DFT (PBEsol) gives the Ir<sub>4</sub>CuGa<sub>3</sub>(100) surface (space group I4/mmm, No. 139) (film thickness 6.4 Å) a surface energy of 1.95 J/m².
r2SCAN meta-GGA gives the BaAu<sub>2</sub>SnSb(100) surface (space group I-4m2, No. 119) (film thickness 7.1 Å) a surface energy of 0.63 J/m².